Calculated properties

r²SCAN run on Ba2AuP (R3m) finished: V/N = 36.8 Å³/atom
PBEsol run on WP2 (C2/m) finished: electron-phonon resistivity at 300 K = 45.2 μΩ-cm